First-principles data

When MgGeP2 (sphalerite, F-43m) is measured, the band gap is 2.0 eV. Calculations on chalcopyrite magnesium germanium diphosphide with HSE06 yield a computed band gap of 2.12 eV.
With HSE06, we obtain for α′-Ag3In (No. 221) (+0.5% axial strain in the [111] direction) a computed band gap of 0.00 eV.